PBEsol run on Ta2Y2SrO9 (space group I4/mmm, no. 139), at a pressure of 4 GPa finished: mean electron mass = 0.41 electron masses
PBE run on ordered Cd0.25Mg0.75O (space group P3m1, no. 156) finished: mean electron mass = 0.33 electron masses
mBJ run on SnBaF6 (space group R-3, no. 148) finished: mean electron mass = 0.95 electron masses
PBEsol+U run on ordered Sn0.75Ge0.25O2 (space group P2, no. 3) finished: mean electron mass = 0.16 electron masses
PBEsol run on MgGeNAs (space group P3m1, no. 156) finished: mean electron mass = 0.28 electron masses
r2SCAN run on Si11GeN16 (space group P1) finished: mean electron mass = 0.61 electron masses
PBE run on Ga2BiLaO6 (space group P4/mmm, no. 123) (remark: doubtful) finished: mean electron mass = 0.43 electron masses
PBEsol run on GeSiN2O (space group Cc, no. 9) finished: mean electron mass = 0.43 electron masses